First-principles data

Q: What does PBEsol give for MgSe2 (C2/m)?
A: The ΔE (vs. Pnnm phase) is 65.27 meV per atom.

Q: What does SevenNet-l3i5 (machine-learned potential) give for PbO2 (Fm-3m)?
A: The ΔE (vs. Pnnm phase) is 95.04 meV per atom.

Task: estimate the r2SCAN+D3(BJ) result for α-PbO2-type CaCl2 (remark: doubtful: it includes the strain energy of another functional's geometry).
Answer: ΔE (vs. Pnnm phase) -1.98 meV per atom